First-principles data

Crystal	Space group	Method	Remark	Energy of mixing from CsSnBr3 and RbSnBr3 in the Pm-3m structure [meV/atom]
Sn3RbCs2Br9	P-3m1, trigonal	DFT (PBE)	doubtful: the cell and its end members may not have kept one structure	-0.002